Bi3SbTe6 (R3m) | PET-MAD-S 1.6+D3(BJ) (machine-learned potential) | ΔEf: -0.25 eV/atom